r2SCAN meta-GGA gives Ta3SiN4 in Pm-3m (remark: has imaginary modes) a softest phonon mode frequency (negative if unstable) of -618 cm^-1 and a maximum phonon wavenumber of 606 cm^-1.
r2SCAN+rVV10 gives FeOCl-type TiNBr an RMS atomic displacement (Br, a axis, 298 K) of 0.086 Å, an rms displacement of Br along the b axis at 298 K of 0.153 Å and an rms thermal displacement of Br atoms parallel to c at 298 K of 0.103 Å.